| crystal | symmetry | case | method | remark | result |
|---|---|---|---|---|---|
| hexagonal AlTi4N3 | P63/mmc | copper replacing titanium (6-fold site), 12.5% Cu-doped | LDA | - | calculated energy gap between occupied and unoccupied states 0.000 eV |
| MoPt7N16 | P-1 | far pair | r2SCAN | doubtful: the moment doesn't fit the electron count, so bands are partly filled on this k-mesh | calculated energy gap between occupied and unoccupied states 0.000 eV |
| orthorhombic ordered Sc0.875Al0.125N | Pmmm | neutral antisite aluminum on the scandium sublattice (site 4 of 4), 32-atom simulation cell | LDA | - | calculated energy gap between occupied and unoccupied states 0.105 eV |
| orthorhombic VCsSe3 | C2221 | neutral vacant selenium site (next to 2 V), 40-atom simulation cell | HSE06 | - | calculated energy gap between occupied and unoccupied states 0.000 eV |
| orthorhombic SnCd2O4 | - | neutral aluminum interstitial, 28-atom simulation cell | optB88-vdW | - | calculated energy gap between occupied and unoccupied states 0.000 eV |
| monoclinic MnGeO3 | C2/c | bismuth replacing germanium, substitution level 1/8 | optB88-vdW | not the ground state | calculated energy gap between occupied and unoccupied states 0.161 eV |
| monoclinic Bi8Te3 | C2/m | - | OFR2 | - | calculated energy gap between occupied and unoccupied states 0.000 eV |
| orthorhombic SnCd2MgO4 | Amm2 | neutral magnesium interstitial, 32-atom simulation cell | MS1 | - | calculated energy gap between occupied and unoccupied states 0.000 eV |
| In3Ga3N5As | P3m1 | P substituting for N (site 2 of 5), 1 in 20 | LDA | - | calculated energy gap between occupied and unoccupied states 0.000 eV |
| tetragonal HfSiO4 | I41/amd | germanium replacing oxygen, substitution level 1/24 | HSE06 | - | calculated energy gap between occupied and unoccupied states 2.292 eV |
| cubic CuBC4N4 | P-43m | tungsten replacing copper, substitution level 1/4 | revM11 | - | calculated energy gap between occupied and unoccupied states 0.000 eV; total magnetic moment per cell 1 μ_B; largest atomic spin magnetic moment 0.220 μ_B |
| galena (PbS) | Fm-3m | Sn substituting for S, 1 in 16 | HSE06 | - | calculated energy gap between occupied and unoccupied states 0.000 eV |
| monoclinic ordered Ru2Ge1.5Si1.5 | C2 | neutral vacant silicon site (8-fold site), 40-atom simulation cell | DD-r²SCANH | doubtful: the k-points may have missed a band edge, or a crossing of bands | calculated energy gap between occupied and unoccupied states 0.222 eV |
| HgZnTe2 | C222 | neutral Te-on-Zn antisite (site 2 of 2), 24-atom cell | LDA | - | calculated energy gap between occupied and unoccupied states 0.000 eV |
| monoclinic SiSe2 | P21/c | bismuth replacing selenium (site 2 of 4), substitution level 1/16 | HSE06+D3(BJ) | - | calculated energy gap between occupied and unoccupied states 0.961 eV; total magnetic moment per cell 1 μ_B; largest atomic spin magnetic moment 0.312 μ_B |
| orthorhombic ordered Sn0.5Ge0.5O2 | Cmmm | aluminum replacing tin, 12.5% Al-doped | HSE06 | - | calculated energy gap between occupied and unoccupied states 0.000 eV |
| MgZnO2 | I-42d | Mn substituting for Zn, under +0.75% of biaxial strain in the (001) plane, 1 in 8 | DD-RSH-CAM | - | calculated energy gap between occupied and unoccupied states 4.478 eV; total magnetic moment per cell 5 μ_B; largest atomic spin magnetic moment 4.607 μ_B |
| antifluorite Li2O | - | nickel replacing lithium, substitution level 1/32 | sX-LDA | - | calculated energy gap between occupied and unoccupied states 2.516 eV; total magnetic moment per cell 1 μ_B; largest atomic spin magnetic moment 1.032 μ_B |
| monoclinic ZnSn3Cd2O6 | Cm | neutral vacant cadmium site (4-fold site), 24-atom simulation cell | mBEEF | - | calculated energy gap between occupied and unoccupied states 0.346 eV |
| monoclinic ordered Sc2Hf0.5Ti0.5O5 | Cm | cadmium replacing scandium (site 1 of 4), substitution level 1/12 | DD-r²SCANH | - | calculated energy gap between occupied and unoccupied states 3.138 eV; total magnetic moment per cell 1 μ_B; largest atomic spin magnetic moment 0.587 μ_B |
| monoclinic ordered In0.5Ga0.5P0.25As0.75 | Pm | neutral antisite phosphorus on the indium sublattice (site 2 of 4), 32-atom simulation cell | LDA | - | calculated energy gap between occupied and unoccupied states 0.000 eV |
| monoclinic IrRb4O4 | C2/m | neutral vacant rubidium site (4-fold site), 36-atom simulation cell | HSE06 | - | calculated energy gap between occupied and unoccupied states 0.027 eV; total magnetic moment per cell 11 μ_B; largest atomic spin magnetic moment 1.435 μ_B |
| triclinic UBa2Na2O2S4 | P-1 | cadmium replacing sodium, 16.7% Cd-doped | HSE06 | - | calculated energy gap between occupied and unoccupied states 1.966 eV; total magnetic moment per cell 1 μ_B; largest atomic spin magnetic moment 1.080 μ_B |
| alpha2-AlTi3 | - | copper replacing aluminum, substitution level 1/12 | LDA | doubtful: the moment doesn't fit the electron count, so bands are partly filled on this k-mesh | calculated energy gap between occupied and unoccupied states 0.000 eV |
| tetragonal In4NAs3 | P-4m2 | - | r²SCAN+D3(BJ)-ATM | - | calculated energy gap between occupied and unoccupied states 0.000 eV |
| orthorhombic ordered PbS0.75Te0.25 | Cmmm | arsenic replacing sulfur (site 2 of 2), substitution level 1/12 | PBEsol | - | calculated energy gap between occupied and unoccupied states 0.000 eV |
| α-Mg2C3 | - | rhenium replacing magnesium, 12.5% Re-doped | HSE06 | doubtful: the moment doesn't fit the electron count, so bands are partly filled on this k-mesh | calculated energy gap between occupied and unoccupied states 0.000 eV; total magnetic moment per cell 0.501 μ_B; largest atomic spin magnetic moment 0.259 μ_B |
| orthorhombic ordered InP0.5Sb0.5 | Ima2 | - | WC | - | calculated energy gap between occupied and unoccupied states 0.000 eV |
| tetragonal CoIrTiGe | I-4m2 | neutral antisite titanium on the germanium sublattice, 32-atom simulation cell | LDA | doubtful: the moment doesn't fit the electron count, so bands are partly filled on this k-mesh | calculated energy gap between occupied and unoccupied states 0.000 eV |
| Mn2CoAl | F-43m | Hg substituting for Al, 1 in 8 | HSE06 | - | calculated energy gap between occupied and unoccupied states 0.000 eV |
| trigonal ordered In0.25Al0.75As0.875Sb0.125 | P3m1 | - | PBEsol | - | calculated energy gap between occupied and unoccupied states 0.000 eV |
| Ti2Cl3I3 | Amm2 | - | LDA | - | calculated energy gap between occupied and unoccupied states 0.037 eV |